Computed values

When Al3As2Bi in I-4m2 is calculated with GGA-PBEsol, the average volume per atom is 26 A^3/atom.
We ran LDA on a neutral Cs-site vacancy (V_Cs) in tetragonal cesium superoxide (CsO2) in I4/mmm (-2% biaxial (001) strain, 24-atom supercell, Cs-rich conditions) (remark: doubtful: it includes the strain energy of another functional's geometry) and found that its defect formation enthalpy ΔH_f is 3.9 eV.
When a Ge dopant on an Al site (Ge_Al) in 413 MAX phase Ti4AlN3 (with 25% germanium) is calculated with LDA (remark: doubtful), the cell spin magnetic moment is 0.008 μB and the maximum site-projected spin moment is 0.001 μB.
We ran HSE06@PBE on α-sodium disulfide(10-10) surface (11.1 Å thick film) and found that its calculated minimum direct energy gap is 2.237 eV.
When an I dopant on a Se site (I_Se) (3-fold site) in monoclinic BiSbSeTe2 in Cm (1-in-6 replacement) is calculated with MACE-MPA-0+D3(BJ) (machine-learned potential), the energy of substitution is -0.3 eV.
When the (100) surface of Hf3Ge2 in P4/mbm (3.6 Å film) is calculated with GGA-PBE, the vacuum work function is 3.9 eV.
We ran GGA-PBEsol on B2 nickel monoaluminide(1 1 0) surface (8.2 Å thick film) and found that its calculated band gap is 0.0 eV. Experiment gives bulk NiAl (CsCl structure, Pm-3m) a band gap of 0 eV (metallic, no gap).
We ran GGA-PBE on a neutral native N interstitial (N_i) in orthorhombic Sc4InN5 in Immm (30 atoms per supercell) and found that its largest displacement magnitude among host-lattice atoms is 0.634 Å.
When tetragonal Pt2Cu2Te3S in I4/mmm is calculated with SevenNet-l3i5 (machine-learned potential), the B_0 is 107 GPa.
We ran HSE on 2H-germanium(11-20) surface (H-capped slab of thickness 4.0 Å) and found that its calculated band gap is 3.5 eV.
We ran GGA-PBE on SnSi2O6 in C2 and found that its a is 9.363 Å, its unit-cell edge length b is 4.964 Å, its c-axis length is 5.766 Å, its ρ_calc is 3.357 g/cm3, its average nearest-neighbor distance is 1.669 Å and its β (conventional cell) is 90.74 °.
We ran GGA-PBE on Cu substituting for Co in Fe2CoNi in P4/mmm (12.5% Cu) and found that its density of states within about 0.4 eV of the Fermi energy is 1.089 states/eV per atom, its spin polarization P close to the Fermi level is -71.40 %, its cell spin magnetic moment is 61.55 μB and its maximum site-projected spin moment is 2.755 μB.
When a Ge dopant on an Al site (Ge_Al) in WZ aluminum arsenide (1-in-18 replacement) is calculated with LAK (remark: doubtful), the cell spin magnetic moment is 0.250 μB and the maximum site-projected spin moment is 0.035 μB.
When a sheet of SnZnSSe in R3m (1 layer) is calculated with rVV10 (remark: doubtful), the ionization potential is 5.8 eV.
When monoclinic SnSiO4 in C2 is calculated with PBEsol+D3 (remark: doubtful: it relaxed to a cell whose proportions differ from the given one's by over 8%), the heat of formation is -2.0 eV per atom.
When tetragonal zirconia(1 0 0) surface (5.4 Å thick film) is calculated with RPBE (remark: doubtful: it includes the strain energy of another functional's geometry), the surface energy σ is 1.5 J m-2. As measured, ZrO2 (tetragonal, P42/nmc) has a mean surface energy of 0.9 J/m² (nanostructure, surface enthalpy, nanocrystalline samples, area from XRD crystallite size, oxide melt solution calorimetry).